Task: estimate the r2SCAN result for TlRb2Br3 [Immm].
Answer: shear modulus (Hill average) 6.90 GPa, Young's modulus (Hill average) 18.07 GPa, Poisson's ratio (Hill average) 0.309, longitudinal speed of sound in a polycrystal 2.424 km/s and transverse speed of sound in a polycrystal 1.274 km/s

Task: estimate the PET-MAD-S 1.6 (machine-learned potential) result for lead metastannate [R-3] (remark: doubtful: it relaxed to a cell whose proportions differ from the given one's by over 8%).
Answer: shear modulus (Hill average) 23.33 GPa, Young's modulus (Hill average) 58.55 GPa, elastic constant C11 150.6 GPa, elastic constant C12 60.03 GPa, elastic constant C13 20.56 GPa and elastic constant C33 21.35 GPa

Q: What does MACE-MPA-0+D3(BJ) (machine-learned potential) give for LaAuSe2 [Pc]?
A: The shear modulus (Hill average) is 7.78 GPa, the Young's modulus (Hill average) is 21.60 GPa, the Poisson's ratio (Hill average) is 0.388, the longitudinal speed of sound in a polycrystal is 2.503 km/s, the transverse speed of sound in a polycrystal is 1.071 km/s and the elastic Debye temperature is 115.7 K.

Q: What does PET-MAD-S 1.6+D3(BJ) (machine-learned potential) give for Ga3In3Se4Te2 [Cm]?
A: The shear modulus (Hill average) is 16.29 GPa, the Young's modulus (Hill average) is 40.93 GPa and the Poisson's ratio (Hill average) is 0.257.

Task: estimate the PBEsol result for ordered Mg0.5Cd0.5S [P4/mmm].
Answer: shear modulus (Hill average) 44.31 GPa, Young's modulus (Hill average) 112.8 GPa, elastic constant C11 141.5 GPa, elastic constant C12 56.53 GPa, elastic constant C13 49.71 GPa and elastic constant C33 147.8 GPa

Q: What does SevenNet-0+D3(BJ) (machine-learned potential) give for Hf2ScLiO6 [R3] (same cell size and shape as LiScPb2O6)?
A: The shear modulus (Hill average) is 68.87 GPa, the Young's modulus (Hill average) is 166.8 GPa, the elastic constant C11 is 206.4 GPa, the elastic constant C12 is 64.08 GPa, the elastic constant C13 is 46.28 GPa and the elastic constant C33 is 153.0 GPa.

Q: What does PET-OMat-S (machine-learned potential) give for Ag6AuZnSc4 [I4mm]?
A: The shear modulus (Hill average) is 35.56 GPa, the Young's modulus (Hill average) is 94.07 GPa, the elastic constant C11 is 167.2 GPa, the elastic constant C12 is 27.31 GPa, the elastic constant C13 is 63.46 GPa and the elastic constant C33 is 155.9 GPa.

Task: estimate the SevenNet-0 (machine-learned potential) result for VSc2PO8 [Amm2].
Answer: shear modulus (Hill average) 44.60 GPa, Young's modulus (Hill average) 112.3 GPa, Poisson's ratio (Hill average) 0.259, longitudinal speed of sound in a polycrystal 6.511 km/s, transverse speed of sound in a polycrystal 3.712 km/s and elastic Debye temperature 524.8 K

Q: What does PBEsol give for AlGa3BAs5 [R3m] (same cell size and shape as Ga3AlBP5)?
A: The shear modulus (Hill average) is 47.47 GPa, the Young's modulus (Hill average) is 126.7 GPa, the elastic constant C11 is 192.4 GPa, the elastic constant C12 is 87.93 GPa and the elastic constant C13 is 87.28 GPa.

Q: What does SevenNet-l3i5 (machine-learned potential) give for In6AsS4 [Cmcm]?
A: The shear modulus (Hill average) is 9.38 GPa, the Young's modulus (Hill average) is 24.54 GPa, the Poisson's ratio (Hill average) is 0.308, the longitudinal speed of sound in a polycrystal is 2.600 km/s, the transverse speed of sound in a polycrystal is 1.368 km/s and the elastic Debye temperature is 152.1 K.

Q: What does r2SCAN give for SrSi4O9 [C2]?
A: The shear modulus (Hill average) is 83.78 GPa, the Young's modulus (Hill average) is 213.5 GPa, the Poisson's ratio (Hill average) is 0.274, the longitudinal speed of sound in a polycrystal is 8.498 km/s and the transverse speed of sound in a polycrystal is 4.739 km/s.

Task: estimate the r2SCAN result for CsInCdCl6 [P312] (on the lattice of CsGaCdCl6).
Answer: shear modulus (Hill average) 6.56 GPa, Young's modulus (Hill average) 18.02 GPa, elastic constant C11 37.40 GPa, elastic constant C12 21.62 GPa and elastic constant C13 18.87 GPa

Task: estimate the MACE-MPA-0 (machine-learned potential) result for AlRuMo [P-6m2].
Answer: shear modulus (Hill average) 51.72 GPa, Young's modulus (Hill average) 145.5 GPa, elastic constant C11 398.2 GPa, elastic constant C12 247.5 GPa, elastic constant C13 165.3 GPa and elastic constant C33 389.5 GPa

Q: What does PBEsol give for CaOF [C2/m]?
A: The shear modulus (Hill average) is 43.38 GPa, the Young's modulus (Hill average) is 112.4 GPa, the Poisson's ratio (Hill average) is 0.295, the longitudinal speed of sound in a polycrystal is 6.806 km/s and the transverse speed of sound in a polycrystal is 3.667 km/s.

Task: estimate the PET-OMAD-S (machine-learned potential) result for KBaMo6S6 [P-6].
Answer: shear modulus (Hill average) 24.30 GPa, Young's modulus (Hill average) 62.10 GPa, elastic constant C11 55.61 GPa, elastic constant C12 27.09 GPa, elastic constant C13 16.06 GPa and elastic constant C33 258.5 GPa

Q: What does MACE-MPA-0 (machine-learned potential) give for lead metatantalate [P-31m]?
A: The shear modulus (Hill average) is 44.78 GPa, the Young's modulus (Hill average) is 117.7 GPa, the elastic constant C11 is 222.8 GPa, the elastic constant C12 is 118.8 GPa, the elastic constant C13 is 55.08 GPa and the elastic constant C33 is 121.1 GPa.

Task: estimate the PET-OMat-S (machine-learned potential) result for In2AgMnTe4 [I-42m].
Answer: shear modulus (Hill average) 8.99 GPa, Young's modulus (Hill average) 24.64 GPa, elastic constant C11 41.03 GPa, elastic constant C12 26.49 GPa, elastic constant C13 27.80 GPa and elastic constant C33 38.38 GPa

Task: estimate the PET-MAD-S 1.6 (machine-learned potential) result for Zr3Mo13 [Amm2].
Answer: shear modulus (Hill average) 70.19 GPa, Young's modulus (Hill average) 183.9 GPa, Poisson's ratio (Hill average) 0.310, longitudinal speed of sound in a polycrystal 5.190 km/s, transverse speed of sound in a polycrystal 2.724 km/s and elastic Debye temperature 354.9 K

Task: estimate the PET-OMAD-S+D3(BJ) (machine-learned potential) result for HfLi2K2Se4 [C2/m].
Answer: shear modulus (Hill average) 26.00 GPa, Young's modulus (Hill average) 64.00 GPa, Poisson's ratio (Hill average) 0.231, longitudinal speed of sound in a polycrystal 3.896 km/s, transverse speed of sound in a polycrystal 2.305 km/s and elastic Debye temperature 270.9 K

Q: What does MACE-MPA-0 (machine-learned potential) give for RuZr6Se [P-1]?
A: The shear modulus (Hill average) is 29.70 GPa, the Young's modulus (Hill average) is 81.53 GPa, the Poisson's ratio (Hill average) is 0.373, the longitudinal speed of sound in a polycrystal is 4.572 km/s, the transverse speed of sound in a polycrystal is 2.060 km/s and the elastic Debye temperature is 248.5 K.

Task: estimate the MACE-MPA-0 (machine-learned potential) result for Au2ScCaGe2 [P-3m1].
Answer: shear modulus (Hill average) 34.78 GPa, Young's modulus (Hill average) 89.68 GPa, elastic constant C11 156.5 GPa, elastic constant C12 76.10 GPa, elastic constant C13 34.72 GPa and elastic constant C33 83.84 GPa

Q: What does PBEsol give for AlBP2 [R3m]?
A: The shear modulus (Hill average) is 66.25 GPa, the Young's modulus (Hill average) is 165.4 GPa, the elastic constant C11 is 198.7 GPa, the elastic constant C12 is 49.93 GPa and the elastic constant C13 is 54.76 GPa.

Q: What does PET-OMAD-S (machine-learned potential) give for PbIr2Ca2 [Immm]?
A: The shear modulus (Hill average) is 35.05 GPa, the Young's modulus (Hill average) is 91.89 GPa, the Poisson's ratio (Hill average) is 0.311, the longitudinal speed of sound in a polycrystal is 3.579 km/s, the transverse speed of sound in a polycrystal is 1.875 km/s and the elastic Debye temperature is 221.6 K.

Q: What does PET-MAD-S 1.6 (machine-learned potential) give for KZnP [P-6m2]?
A: The shear modulus (Hill average) is 31.04 GPa, the Young's modulus (Hill average) is 75.30 GPa, the elastic constant C11 is 126.8 GPa, the elastic constant C12 is 32.39 GPa, the elastic constant C13 is 8.57 GPa and the elastic constant C33 is 67.49 GPa.